- amorphous InGaZnO4 with 6.9 OH per nm², Si atom (in Cl4HOSi2; bonded to 3 Cl and Si) of the adsorbed product of the step O-Si(SiCl3)Cl2* + H2O → O-Si(SiCl3)Cl(OH)* + HCl (earlier: Si2Cl6 binds at O-H and loses Cl as HCl; SiCl3 = trichlorosilyl), coverage 0.86 per nm²: r²SCAN+rVV10 (remark: one small patch, and a learned potential made the glass; the surface is metastable, as it has a lower form; the product may have lower forms) minimum Si–Cl bond length 2.04 Å, longest Si–Cl bond length 2.06 Å, bonded Si–Si distance 2.33 Å, z − z(top heavy atom of the adsorbate-free surface) 2.1 Å
- hydroxylated monoclinic ZrO2(-111), with 4.5 bridging OH per nm², Si atom (in Cl3Si; bonded to 3 Cl, and to O of the surface) of the adsorbed product of the step O-H* + SiCl4 → O-SiCl3* + HCl, coverage 0.75 per nm²: r²SCAN+rVV10 (remark: the product may have lower forms) minimum Si–Cl bond length 2.03 Å, longest Si–Cl bond length 2.09 Å, Si–O(surf) bond length 1.57 Å, z − z(top heavy atom of the adsorbate-free surface) 1.5 Å
- β-Si3N4 (0001) with surface densities of 6.0 nm⁻² for NH2 and 6.0 nm⁻² for NH, Si atom (in Cl2Si; bonded to 2 Cl, and to N of the surface) of the adsorbed product of the step N-SiCl3* + H → N-SiCl2* + HCl (earlier: SiCl4 binds at N-H and loses Cl as HCl), coverage = 0.67/nm2: r²SCAN+rVV10 (remark: the product may have lower forms) minimum Si–Cl bond length 2.07 Å, longest Si–Cl bond length 2.09 Å, Si–N(surf) bond length 1.68 Å, z − z(top heavy atom of the adsorbate-free surface) 1.4 Å
- bare, unpassivated (10-10) AlN, Si atom (in Cl3Si; bonded to 3 Cl, and to N of the surface) of reacted SiCl4 (split into Cl3Si (on Al and N) and Cl (on Al)), coverage = 1.08/nm2: r²SCAN+rVV10 (remark: other products may be lower) minimum Si–Cl bond length 2.03 Å, longest Si–Cl bond length 2.20 Å, Si–N(surf) bond length 1.71 Å, z − z(top heavy atom of the adsorbate-free surface) 1.9 Å
- hydroxyl-terminated wurtzite ZnO(0001) with bridging OH at a surface density of 5.6 nm⁻², Si atom (in Cl3Si; bonded to 3 Cl, and to O of the surface) of reacted SiCl4 (split into Cl3Si (on O) and Cl (on Zn)), coverage = 0.92/nm2: r²SCAN+rVV10 (remark: the slab has an unscreened polarization field; other products may be lower) minimum Si–Cl bond length 2.03 Å, longest Si–Cl bond length 2.09 Å, Si–O(surf) bond length 1.57 Å, z − z(top heavy atom of the adsorbate-free surface) 1.9 Å
- hydroxylated α-Al2O3(0001), with 15.3 bridging OH per nm², Si atom (in Cl5Si2; bonded to 2 Cl and Si, and to 3 O of the surface) of the adsorbed product of the step O-H* + Si2Cl6 → O-Si(SiCl3)Cl2* + HCl (SiCl3 = trichlorosilyl), coverage 0.73 per nm²: r²SCAN+rVV10 (remark: the product may have lower forms) minimum Si–Cl bond length 2.19 Å, longest Si–Cl bond length 2.27 Å, bonded Si–Si distance 2.41 Å, distance from Si to the nearest surface O atom 1.70 Å, longest Si–O bond length to the surface 1.93 Å, z − z(top heavy atom of the adsorbate-free surface) 1.2 Å
- uncovered (0001) face of cobalt, Si atom (in Cl2Si; bonded to 2 Cl, and to 3 Co of the surface) of reacted Si2Cl6 (split into Cl3Si2 (on Co) and 3 × Cl (on Co)), coverage = 1.19/nm2: r²SCAN+rVV10 (remark: other products may be lower) minimum Si–Cl bond length 2.06 Å, longest Si–Cl bond length 2.14 Å, distance from Si to the nearest surface Co atom 2.21 Å, longest Si–Co bond length to the surface 2.70 Å, z − z(top heavy atom of the adsorbate-free surface) 2.0 Å
- bare, unpassivated (100) MgO, Si atom (bonded to 3 Cl and Si, and to O of the surface) of intact adsorbed Si2Cl6, coverage = 0.71/nm2: r²SCAN+rVV10 (remark: a bond of the surface opens) minimum Si–Cl bond length 2.13 Å, longest Si–Cl bond length 2.27 Å, bonded Si–Si distance 2.40 Å, Si–O(surf) bond length 1.65 Å, z − z(top heavy atom of the adsorbate-free surface) 2.2 Å
- bare CoSi2(111), ending in a Si-Co-Si trilayer, Si atom (in Cl5Si2; bonded to 2 Cl and Si, and to Co of the surface) of reacted Si2Cl6 (split into Cl5Si2 (on Co) and Cl (on Co and Si)), coverage 0.91 per nm²: r²SCAN+rVV10 (remark: other products may be lower) minimum Si–Cl bond length 2.10 Å, longest Si–Cl bond length 2.12 Å, bonded Si–Si distance 2.41 Å, Si–Co(surf) bond length 2.30 Å, z − z(top heavy atom of the adsorbate-free surface) 1.9 Å
- bare (100)-oriented germanium surface with asymmetric dimers in a primitive (2×2) pattern, Si atom (in Cl3Si; bonded to 3 Cl, and to Ge of the surface) of reacted SiCl4 (split into Cl3Si (on Ge) and Cl (on Ge)), coverage = 0.78/nm2: r²SCAN+rVV10 (remark: other products may be lower) minimum Si–Cl bond length 2.04 Å, longest Si–Cl bond length 2.06 Å, Si–Ge(surf) bond length 2.35 Å, z − z(top heavy atom of the adsorbate-free surface) 1.7 Å
- (101) face of alpha-cristobalite SiO2 carrying 4.9 hydroxyls per square nanometre as single silanols, Si atom (in Cl4H2NSi2; bonded to 3 Cl and Si) of the adsorbed product of the step O-Si(SiCl3)Cl2* + NH3 → O-Si(SiCl3)Cl(NH2)* + HCl (earlier: Si2Cl6 binds at O-H and loses Cl as HCl; SiCl3 = trichlorosilyl), coverage = 0.61/nm2: r²SCAN+rVV10 (remark: the product may have lower forms) minimum Si–Cl bond length 2.03 Å, longest Si–Cl bond length 2.05 Å, bonded Si–Si distance 2.35 Å, z − z(top heavy atom of the adsorbate-free surface) 2.6 Å
- bare, unpassivated (110) NiAl, Si atom (in Cl3Si; bonded to 3 Cl, and to Ni of the surface) of reacted SiCl4 (split into Cl3Si (on Al and Ni) and Cl (on Al and Ni)), coverage = 1.08/nm2: r²SCAN+rVV10 (remark: other products may be lower) minimum Si–Cl bond length 2.07 Å, longest Si–Cl bond length 2.17 Å, Si–Ni(surf) bond length 2.18 Å, z − z(top heavy atom of the adsorbate-free surface) 2.1 Å